AlN(10-10), with one NH2 on each top Al and one H on each top N, band of the antisymmetric Al-N stretch of NH bonded to three Al (9 modes per cell), 0.9 nm² cell
functional: r2SCAN+rVV10
min. harmonic freq. in the band: 649 1/cm
position of the band's highest-lying mode in the harmonic approximation: 684 1/cm

hydroxylated hexagonal La2O3(0001) with 10.0 × 10¹⁴ OH per cm², band of the bend of OH bonded to three La (the 3rd highest in wavenumber of 3 such; 2 modes per cell) at the reacting site after the step O-HfCl3* + H2O → O-HfCl2(OH)* + HCl (earlier: HfCl4 binds at O-H and loses Cl as HCl), A_cell = 1.2 nm²
functional: r2SCAN+rVV10
remark: such values missed their lab check in r2SCAN+rVV10; one of several forms of this termination; the product may have lower forms; less sure, as it couples to atoms that were held
min. harmonic freq. in the band: 574 1/cm
position of the band's highest-lying mode in the harmonic approximation: 596 1/cm
band position in the harmonic approximation with the electric vector perpendicular to the surface: 595 1/cm
harmonic frequency for in-plane polarization: 581 1/cm

Ge(110) surface with all other sites capped by H, band of the Ge-H stretch of GeH bonded to three Ge (2 modes per cell) beside the reacting site before the step Si2H6(g) → Si2H5* + H* (at two bonded surface atoms (bare Ge and bare Ge)), A_cell = 1.4 nm²
functional: r2SCAN+rVV10
min. harmonic freq. in the band: 2020 1/cm
position of the band's highest-lying mode in the harmonic approximation: 2042 1/cm

Ru(0001) covered by a quarter monolayer of hcp-hollow O in a (2×2) structure, band of the rock of CH3 bonded to N (mixed with the antisymmetric deformation of CH3 bonded to N; the highest in wavenumber of 3 such; 4 modes per cell) at the reacting site after the step Hf(NMe2)4 → Hf(NMe2)3* + NMe2*, A_cell = 1.0 nm²
functional: r2SCAN+rVV10
remark: such values missed their lab check in r2SCAN+rVV10; the product may have lower forms
min. harmonic freq. in the band: 1220 1/cm
position of the band's highest-lying mode in the harmonic approximation: 1266 1/cm

bare Au(111), band of the antisymmetric deformation of CH3 bonded to Si (mixed with the umbrella of CH3 bonded to N; 7 modes per cell) at the reacting site after the step SiMe3(NMe2) → SiMe3* + NMe2*, 1.2 nm² cell
functional: r2SCAN+rVV10
remark: such values missed their lab check in r2SCAN+rVV10; the real surface's full reconstruction is left out; the product may have lower forms
min. harmonic freq. in the band: 1412 1/cm
position of the band's highest-lying mode in the harmonic approximation: 1444 1/cm

β-Si3N4(10-10) with 4.5 NH2 and 4.5 NH per nm², band of the antisymmetric deformation of CH3 bonded to N (12 modes per cell) at the reacting site after the step N-H* + Hf(NMe2)4 → N-Hf(NMe2)3* + HNMe2, 1.3 nm² cell
functional: r2SCAN+rVV10
remark: such values missed their lab check in r2SCAN+rVV10; the product may have lower forms
min. harmonic freq. in the band: 1453 1/cm
position of the band's highest-lying mode in the harmonic approximation: 1505 1/cm

hydroxylated monoclinic HfO2(001), with 7.6 bridging OH per nm², band of the antisymmetric Hf-O stretch of OH bonded to two Hf (mixed with the symmetric Hf-O stretch of OH bonded to two Hf; Hf-O stretch of OH bonded to two Hf; 2 modes per cell) at the reacting site after the step O-H* + O-HfCl3* → (O)2HfCl2* + HCl (earlier: HfCl4 binds at O-H and loses Cl as HCl; one surface proton had also moved), 1.1 nm² cell
functional: r2SCAN+rVV10
remark: such values missed their lab check in r2SCAN+rVV10; the product may have lower forms; less sure, as it couples to atoms that were held
min. harmonic freq. in the band: 515 1/cm
position of the band's highest-lying mode in the harmonic approximation: 525 1/cm

Si(111) with each topmost Si atom capped by a single OH group, band of the bend of OH bonded to Si (mixed with the motion of the slab's own bonds; Si-O stretch of OH bonded to Si; 8 modes per cell) at the reacting site before the step O-H* + HfCl4 → O-HfCl3* + HCl, A_cell = 1.2 nm²
functional: r2SCAN+rVV10
remark: an idealized termination
min. harmonic freq. in the band: 907 1/cm
position of the band's highest-lying mode in the harmonic approximation: 938 1/cm